Computed values

PBEsol gives ScGe2(100) surface (Cmcm, orthorhombic) (5.8 Å film) a density of states within about 0.2 eV of the Fermi energy of 0.770 states/eV per atom.
r2SCAN gives the (110) surface of CaNiGa2 (Cmcm) (11.2 Å film) a density of states within about 0.2 eV of the Fermi energy of 0.473 states/eV per atom.